{"formula": "glassy InGaZnO4", "case": "Ga atom (bonded to 4 O; 3.83 Å from the defect) at an O vacancy (charge +2; the missing O was bonded to 2 Ga and 1 Zn; nearest metals Ga at 2.3 Å, Zn at 2.6 Å, Ga at 3.0 Å, Ga at 3.4 Å and Zn at 3.4 Å)", "xc": "LAK on r2SCAN geometries", "remark": "such values missed their lab check; a learned potential made the glass", "⁷¹Ga quadrupolar coupling constant C_Q [MHz]": 12.2}